rev-vdW-DF2 with spin-orbit coupling run on a 5-layer stack of BN in Ab Bc Ca Ac Ca stacking, sites lettered from the bottom, anions in capitals (remark: not checked against measurements) finished: mean electrostatic potential at layer 2's atoms minus layer 1's (from the bottom) = 163.0 mV, mean electrostatic potential at layer 3's atoms minus layer 2's (from the bottom) = 141.1 mV, mean electrostatic potential at layer 4's atoms minus layer 3's (from the bottom) = 3.0 mV, mean electrostatic potential at layer 5's atoms minus layer 4's (from the bottom) = -28.4 mV